Computed values

Formula & Symmetry & System & Method & Remark & Result \\
\hline
wurtzite GaN & P63mc & As on N's site next to a vacancy of Ga, charge -2, spin 1/2, about Cs symmetry, nucleus: Ga with 4 N at 1.94 to 1.95 Å, 5.41 Å from the atom with the most spin, mean of 2 alike & DD-PBE0 on HSE06 geometries & the isotropic part lacks core polarization & A_iso(⁶⁹Ga) 14.2 MHz; Ga-69 dipolar hyperfine constant A_dip (A∥ = A_iso + 2A_dip) 1.46 MHz \\
4H-SiC & P63mc & Cl on C's site, on the hexagonal site of C, net spin 1 μB at charge +2 and 0 μB at charge +1 & DD-r2SCAN & the spin is unsure; such values missed their lab check & FWHM at 0 K of the luminescence from electron capture by a centre of charge +2 0.32 eV; emission FWHM at 0 K for hole capture in charge state +1 0.48 eV \\
methylated amorphous SiO₂ with 2.8 Si-CH₃/nm² and 1.4 OH/nm² (model of SiOCH) & - & reaction O-H* + Ru(EtCp)2 → O-Ru(EtCp)* + EtCpH (Ru(EtCp)2 = bis(ethylcyclopentadienyl)ruthenium) at a full inhibitor layer of 1,3-dimethylimidazol-2-ylidene (bound by IMe + H* → C5H9N2*; 0.7 per nm²), slab cell with a surface area of 1.45 nm² & ωB97M-V//r2SCAN+rVV10 & not checked against measurements; one patch of a glass that a learned potential made; the slab may have a lower form & TS energy relative to separated reactants 1.65 eV; activation barrier from the adsorbed state 2.63 eV; ΔETS, inhibited minus uninhibited surface, each at its best site 0.21 eV; reaction energy with the products still adsorbed, referenced to the separated reactants 0.67 eV; overall energy change of reaction from isolated reactants to isolated products 2.20 eV \\
single gas-phase pair of neutral Na and Ni atoms & - & lowest-energy electronic state found & scalar-relativistic r2SCAN & - & highest occupied one-electron energy level at an internuclear separation of 1 Å -2.76 eV; highest occupied one-electron energy level at an internuclear separation of 1.1 Å -2.96 eV; highest occupied one-electron energy level at an internuclear separation of 1.2 Å -3.26 eV; highest occupied one-electron energy level at an internuclear separation of 1.3 Å -3.62 eV; highest occupied one-electron energy level at an internuclear separation of 1.4 Å -3.76 eV; highest occupied one-electron energy level at an internuclear separation of 1.5 Å -3.62 eV \\